First-principles data

r2SCAN gives MnCoB$_2$ in #31 a B–B nearest-neighbor distance of 1.81 Å, a shortest Co–B distance of 2.10 Å and a shortest Mn–B distance of 2.17 Å. r2SCAN+rVV10 gives RaAl$_2$Se$_4$ in #97 a shortest Al–Se distance of 2.40 Å and a shortest Ra–Se distance of 3.46 Å. r2SCAN gives AlAm2TaO6 in I4/m a shortest Al–O distance of 1.91 Å, a shortest Ta–O distance of 2.00 Å and a shortest Am–O distance of 2.59 Å. r2SCAN gives Nd$_2$Co$_2$SiC in #71 a shortest Co–C distance of 1.78 Å, a shortest Co–Si distance of 2.32 Å and a shortest Nd–C distance of 2.60 Å. r2SCAN+rVV10 gives TlCaScBr$_6$ in #163 a shortest Sc–Br distance of 2.66 Å, a shortest Ca–Br distance of 2.87 Å and a shortest Tl–Br distance of 3.25 Å. r2SCAN predicts that SmMnSi in P4/nmm has a shortest Mn–Si distance of 2.57 Å and a shortest Sm–Si distance of 3.05 Å. r2SCAN predicts that Bi$_3$ScMo$_2$O$_{12}$ in #15 has a shortest Mo–O distance of 1.74 Å, a shortest Sc–O distance of 2.09 Å and a shortest Bi–O distance of 2.16 Å. r2SCAN+rVV10 gives FrLaHgTe$_3$ in #63 a shortest Hg–Te distance of 2.81 Å, a shortest La–Te distance of 3.22 Å and a shortest Fr–Te distance of 3.88 Å. r2SCAN gives GdY$_2$N$_3$ in #164 a shortest Y–N distance of 2.45 Å and a shortest Gd–N distance of 2.48 Å. r2SCAN gives Fe$_2$TaSn in #225 a shortest Fe–Sn distance of 2.67 Å and a shortest Fe–Ta distance of 2.67 Å. r2SCAN gives NiIn$_3$Sn in #12 a shortest Ni–In distance of 2.59 Å and a shortest Ni–Sn distance of 2.59 Å. r2SCAN+rVV10 predicts that Rb$_3$Sm$_2$YTe$_6$ in #12 has a shortest Y–Te distance of 3.11 Å, a shortest Sm–Te distance of 3.15 Å and a shortest Rb–Te distance of 3.61 Å. r2SCAN predicts that Hf$_8$C$_4$N$_3$ in #12 has a shortest Hf–C distance of 2.24 Å and a shortest Hf–N distance of 2.29 Å. r2SCAN gives Ti$_6$MoFe$_5$ in #65 a shortest Ti–Fe distance of 2.58 Å and a shortest Ti–Mo distance of 2.63 Å. r2SCAN+rVV10 predicts that SbTe in #44 has a shortest Sb–Te distance of 2.91 Å. r2SCAN+rVV10 predicts that RbAgPtBr$_6$ in #149 has a shortest Pt–Br distance of 2.48 Å, a shortest Ag–Br distance of 2.84 Å and a shortest Rb–Br distance of 3.36 Å.